Computed values

PrCo6Cu3In2 [P63/mmc] by DFT-PBE → volume 14.6 Å³ per atom
zinc blende gallium(III) nitride [F4̄3m, No. 216], +2.25% uniaxial strain parallel to [001] by r2SCAN+D3(BJ) → electron effective mass 0.17 electron masses; vs experiment: unstrained GaN (zincblende, F-43m): electron mass 0.15 m_e (band edge)
Ge8S3Se2Te3 [C2/m], at 1.5 GPa by DFT-r2SCAN → lattice constant a 26.31 Å, lattice constant b 3.987 Å, lattice constant c 6.924 Å, density 5.596 g/cm³, mean distance to the nearest neighbour 2.660 Å, shortest distance from Te to its first shell of neighbours 2.838 Å
Cd3MgSe2Te2 [P3m1] by SevenNet-l3i5+D3(BJ) (machine-learned potential) → volume 31.2 Å³ per atom